crystal  space group  case  theory  calculated smallest direct gap [eV]
ZrSnO4  Cmmm  at 8 GPa  DFT (PBEsol)  2.436
Cs4H4TeS3  Cm  -  DD-PBE0  3.235